DFT results

SevenNet-0+D3(BJ) (machine-learned potential) gives CaC2 (I4/mmm) (+1.5% biaxial strain in the (001) plane) an elastic strain energy of 2.769 meV/atom and an average in-plane stress (tensile positive) of 1.836 GPa.
MACE-MPA-0 (machine-learned potential) gives orthorhombic CdZn2STe2 (C222, no. 21) (+2% (001) biaxial strain, out-of-plane dimension fixed) an elastic strain energy of 6.261 meV/atom and an average in-plane stress (tensile positive) of 1.900 GPa.
SevenNet-l3i5 (machine-learned potential) predicts that high tridymite (SiO2) (shear strain of +1.5% between the [11-20] and [0001] directions) has an elastic strain energy of 0.551 meV/atom and a tangential stress of 0.681 GPa.
r²SCAN predicts that tetragonal Ba2AgSbO6 (I4/m, no. 87) ([001] axis strained uniaxially by +1.2%) has an elastic strain energy of 0.493 meV/atom and a uniaxial stress (+ tensile, − compressive) of 0.916 GPa.
PET-MAD-S 1.6 (machine-learned potential) gives trigonal Pb5CdSe3Te3 (P3m1, no. 156) (under biaxial strain of -1.5% in the (11-20) plane) an elastic strain energy of 2.605 meV/atom and an average in-plane stress (tensile positive) of -0.924 GPa.
r2SCAN+D3(BJ) predicts that hexagonal BTe3O3F15 (P63/m, no. 176) (under biaxial strain of -1.5% in the (0001) plane) has an elastic strain energy of 1.068 meV/atom and an average in-plane stress (tensile positive) of -0.862 GPa.
r²SCAN gives KNaZn3O4 (Cm) (+2.25% biaxial strain in the (001) plane, other dimensions held) an elastic strain energy of 7.928 meV/atom and an average in-plane stress (tensile positive) of 4.110 GPa.
SevenNet-0 (machine-learned potential) gives Pd5Au2Cu (I4/mmm) (+2.25% uniaxial strain along [100]) an elastic strain energy of 1.917 meV/atom and a uniaxial stress (+ tensile, − compressive) of 1.577 GPa.
PBEsol+D3(BJ) predicts that rhombohedral As (under biaxial strain of -2.4% in the (0001) plane) (remark: doubtful: it relaxed to a cell whose proportions differ from the given one's by over 8%) has an elastic strain energy of 12.04 meV/atom and an average in-plane stress (tensile positive) of -3.215 GPa.
PET-OMat-S (machine-learned potential) gives trigonal In3Ga2BSb6 (P3m1, no. 156) (under biaxial strain of -2% in the (11-20) plane) an elastic strain energy of 6.612 meV/atom and an average in-plane stress (tensile positive) of -1.713 GPa.
EAM (force field) gives monoclinic NiAgCu2 (P2/m, no. 10) (under biaxial strain of +2% in the (100) plane) an elastic strain energy of 5.022 meV/atom and an average in-plane stress (tensile positive) of 2.887 GPa.
CHGNet 0.3.0 (machine-learned potential) predicts that orthorhombic TiB (Pnma, no. 62) (under biaxial strain of +2.4% in the (010) plane) has an elastic strain energy of 8.265 meV/atom and an average in-plane stress (tensile positive) of 4.964 GPa.